First-principles data

KNiAu3(CN)6 [P312] was studied in r²SCAN (remark: the magnetic order is undecided), where its largest atom-resolved magnetic moment equals 1.68 μ_B, its saturation magnetic polarisation Js equals 0.08 T and its min(E_non-FM) − EFM equals 0.0 meV per magnetic atom.

CuMoO4 (copper molybdate) [P-1, no. 2] was studied in r²SCAN, where its formation energy from the elements equals -1.62 eV/atom.

Bi2CoFeO6 [P4mm] was studied in r²SCAN, where its net magnetic moment μ equals 0.10 Bohr magnetons per atom.

Within the RPA on formation and cohesion (on PBEsol's orbitals), AlTiRh2 [Fm-3m, no. 225] (remark: from hcp Ti) is found to have a compound formation energy from RPA total energies of -0.99 eV/atom.

Within r²SCAN, from the elastic constants, NpNi [Fd-3m] is found to have a polycrystalline longitudinal sound velocity of 4.22 km s⁻¹, a polycrystalline transverse sound velocity of 2.62 km s⁻¹ and an elastic Debye temperature of 349 K.

FeCsF5 [Immm, no. 71] was studied in r²SCAN+U, where its formation energy from the elements equals -2.52 eV/atom.

Ta3BN [Pnma, no. 62] (spin-restricted) was studied in r²SCAN+rVV10, where its cell volume per atom equals 12.4 Å³ per atom.

Within HSE06, C4Cl6 [C2] is found to have a theoretical VBM–CBM gap of 4.41 eV.

Within PBE, MnLa2I [P-6m2, no. 187] is found to have a net magnetic moment μ of 0.87 Bohr magnetons per atom.

Nb2Gd4Na2K2O13 [C2/c, no. 15] was studied in r²SCAN, where its net magnetic moment μ equals 0.00 Bohr magnetons per atom.

In the lab, Mn2B (tetragonal, I4/mcm) shows a formation enthalpy of -91.6 kJ/mol (298 K). Within r²SCAN, Mn2B (dimanganese boride) [P4/mmm, no. 123] is found to have a formation energy from the elements of 0.02 eV/atom.

TcO4Se [P21/m, no. 11] was studied in r²SCAN+rVV10, where its density equals 5.47 g cm⁻³, its ΔE vs. competing phases equals 103 meV/atom and its cohesive energy Ec equals 4.61 eV/atom.

Within r²SCAN, Na2O2 (sodium peroxide) [P-62m, no. 189] is found to have a high-frequency dielectric constant ε∞ (r2SCAN) of 2.36.

WCrO3F3 [P1, no. 1] was studied in r²SCAN+U, where its largest atom-resolved magnetic moment equals 2.34 μ_B, its saturation magnetic polarisation Js equals 0.00 T and its min(E_non-FM) − EFM equals -9 meV per magnetic atom.

Within optB86b-vdW, Pt2Te3 [R-3m, no. 166] (spin-restricted) is found to have a density of 10.37 g cm⁻³ and a density of states at the Fermi energy of 0.315 per eV per atom.

Bi2ICl [C2/m, no. 12] was studied in r²SCAN+rVV10, where its formation energy from the elements equals -0.56 eV/atom.